Compound; Symmetry; System; Method; Theoretical smallest direct gap [eV]
Cd3ZnS3Te; P3m1, No. 156; uniaxial [11-20] strain of +1%; HSE06; 0.623